| compound | space group | case | theory | remark | result |
|---|---|---|---|---|---|
| Ge | - | O-S pair (O_{i}–S_{Ge}), at the measured lattice, charge +2, Cs symmetry, local vibrational mode: the 3rd highest of 3 | RPBE | - | ω_harm (64-site cell, 1 k-point) 307 cm-1 |
| cubic Y2O3 | Ia-3 | Zr on Y's site next to interstitial O, charge -2, C1 symmetry, local vibrational mode: the highest of 2, mainly a stretch of Zr-O | r²SCAN | its lab check passed, but had no case like this | wave number within the harmonic approximation 676 cm-1; harmonic wavenumber after ¹⁶O → ¹⁸O isotopic substitution of the defect's oxygen 665 cm-1 |
| fluorite CaF2 | - | H-H pair (H_{i}–H_{i}), charge 0, D3d symmetry, local vibrational mode: the 3rd highest of 3, mainly a rattling of the whole H2 molecule | RPBE at r2SCAN's lattice | - | wave number within the harmonic approximation 606 cm-1 |
| bare Ir(111) surface | - | band of the antisymmetric C-H stretch of CH3 bonded to Al (2 modes per cell) at the reacting site before the step Cl* + AlMe2* → AlMe2Cl (earlier: AlMe2Cl monomer dissociates at its bond to Cl), in-plane cell area of 1.0 nm² | PBEsol | such values missed their lab check in r2SCAN+rVV10 | harmonic band position averaged over modes with intensities as weights 3045 cm-1 |
| GaN | - | Zn-Si pair (Zn_{Ga}–Si_{Ga}), charge 0, C1 symmetry, local vibrational mode: the highest of 8, mainly a stretch of N-Si | RPBE at r2SCAN's lattice | - | wave number within the harmonic approximation 827 cm-1 |
| α-cristobalite SiO2(101) with 4.9 single silanols per nm² | - | band of the O-H stretch of hydrogen-bonded OH bonded to Hf and Si (one mode per cell) at the reacting site before the step O-HfBr3* + H2S → O-HfBr2(SH)* + HBr (earlier: HfBr4 binds at O-H and loses Br as HBr), 1.6 nm² cell | HSE06-D3(BJ) | such values missed their lab check in r2SCAN+rVV10 | wave number (harmonic) 3635 cm-1 |
| A-type La2O3 | - | N-N pair (N_{O}–N_{O}), charge +4, at a 4-fold site of O, Ci but nearly C2h symmetry, local vibrational mode: the only one, mainly a stretch of N-N | PBEsol at r2SCAN's lattice | its lab check passed, but had no case like this | wave number within the harmonic approximation 2171 cm-1 |
| alpha-Al2O3 | - | Zn-C pair (Zn_{Al}–C_{Al}), charge +1, C1 symmetry, local vibrational mode: the 3rd highest of 3, mostly of atoms other than the defect's C | r²SCAN | its lab check passed, but had no case like this | wave number within the harmonic approximation 1051 cm-1 |
| bare Mo(110) surface | - | band of the C-C stretch of C bonded to three C and Mo (mixed with the bend of CH bonded to two C and three Mo; one mode per cell) at the reacting site after the step Pt(MeCp)Me3 → Pt(MeCp)Me2* + Me*, in-plane cell area of 1.1 nm² | rev-vdW-DF2 | such values missed their lab check in r2SCAN+rVV10; other bonds also changed, which the equation doesn't show; the product may have lower forms | wave number (harmonic) 806 cm-1 |
| bare Al(111) surface | - | gain peak (mostly the C-C stretch of CH bonded to two C and Ru) in the infrared difference spectrum (after less before, reacting groups only, field normal to the surface, 20 cm-1 line width) of the step RuCp2 → Ru(C5H5)* + C5H5*, in-plane cell area of 1.1 nm² | r2SCAN+rVV10 | such values missed their lab check in r2SCAN+rVV10; the product may have lower forms | wave number (harmonic) 1122 cm-1 |
| monoclinic O2Zr | P21/c, no. 14 | Ga-C pair (Ga_{Zr}–C_{O}), charge +3, at a 3-fold site of O, C1 symmetry, local vibrational mode: the 3rd highest of 3, mainly a stretch of Ga-C | RPBE at r2SCAN's lattice | its lab check passed, but had no case like this; may lie within the host's longitudinal optical band | wave number within the harmonic approximation 805 cm-1 |
| monoclinic HfO2 | P21/c | S on O's site next to Sn on Hf's site, charge +4, at a 3-fold site of O, C1 symmetry, local vibrational mode: the 2nd highest of 2, mainly a stretch of O-S | RPBE at r2SCAN's lattice | its lab check passed, but had no case like this | wave number within the harmonic approximation 837 cm-1 |
| zinc-blende ZnS(110) with 1 ML of H2S (one per surface Zn), one-third dissociated into SH and H | - | band of the wag of SH2 bonded to Zn (mixed with the rock of SH2 bonded to Zn; the lower in wavenumber of 2 such; one mode per cell) at the reacting site after the step S-H* + HfCl4 → S-HfCl3* + HCl, in-plane cell area of 1.2 nm² | rev-vdW-DF2 | the product may have lower forms | wave number (harmonic) 456 cm-1 |
| clean TiN(100) | - | band of the Mo-Cl stretch of Cl bonded to Mo and Ti (mixed with the motion of the slab's own bonds; 2 modes per cell) at the reacting site after the step MoO2Cl2 → MoO2Cl* + Cl*, in-plane cell area of 1.2 nm² | rev-vdW-DF2 | such values missed their lab check in r2SCAN+rVV10; the product may have lower forms; less sure, as it couples to atoms that were held | harmonic band position averaged over modes with intensities as weights 337 cm-1 |
| 4H-CSi | - | O-B pair (O_{i}–B_{Si}), 4H polytype, charge -1, Cs symmetry, local vibrational mode: the highest of 5, shared by the defect's O and B | r²SCAN | - | wave number within the harmonic approximation 1224 cm-1; harmonic vibrational frequency with the defect's ¹¹B replaced by ¹⁰B 1235 cm-1; harmonic wavenumber after ¹⁶O → ¹⁸O isotopic substitution of the defect's oxygen 1185 cm-1; ω_harm (one ¹²C → ¹³C, 1.42 Å from defect O) 1213 cm-1 |
| clean Si(001)-(2×1) surface | - | band of the antisymmetric Ge-H stretch of GeH2 bonded to two Ge (mixed with the antisymmetric Ge-H stretch of GeH2 bonded to Ge; one mode per cell) at the reacting site after the step Ge2H6(g) → Ge2H5* + H* (at the two atoms of one dimer (bare Si and bare Ge)), in-plane cell area of 2.4 nm² | rev-vdW-DF2 | the product may have lower forms | wave number (harmonic) 2053 cm-1 |